First-principles data

Within r2SCAN meta-GGA, the N_i defect in Ta2Ni21B6 in Fm-3m is found to have a binding energy E_b of one inserted N atom of -1.28 eV, a ΔV_rel(N_i) of 8.8 Å³ and a change in the cell's net magnetic moment due to a single nitrogen interstitial of 0.00 μB.
The N_i defect in Zr20Pd3Ge9 in P63/mcm was studied in r2SCAN meta-GGA, where its binding energy E_b of one inserted N atom equals 4.26 eV, its ΔV_rel(N_i) equals -2.6 Å³ and its change in the cell's net magnetic moment due to a single nitrogen interstitial equals 0.00 μB.
The N_i defect in Ti5Si3 (pentatitanium trisilicide) in P63/mcm was studied in r2SCAN meta-GGA, where its binding energy E_b of one inserted N atom equals 3.94 eV, its ΔV_rel(N_i) equals -2.5 Å³ and its change in the cell's net magnetic moment due to a single nitrogen interstitial equals 0.00 μB.
The N_i defect in Ti3Cr2Si3 in Cmcm was studied in r2SCAN meta-GGA, where its binding energy E_b of one inserted N atom equals 2.13 eV, its ΔV_rel(N_i) equals -12.1 Å³ and its change in the cell's net magnetic moment due to a single nitrogen interstitial equals 2.43 μB.